Calculated properties

N substituting for S (next to 2 Mn and 1 Ni) in MnNiS4 (Imma) (12.5% N) was studied in HSE06 (remark: not the ground state), where its N(E) within ~0.4 eV of EF equals 0.139 states/eV per atom, its spin polarization ratio near the Fermi energy equals 87.37 % and its net μ_spin per cell equals 5 Bohr magnetons.
The (0001) surface plane of Mg-Sc-Ag compound Mg2Sc2Ag3 (R-3m) (14.2 Å film) was studied in SevenNet-0 (machine-learned potential), where its surface energy per unit area equals 0.57 J m⁻².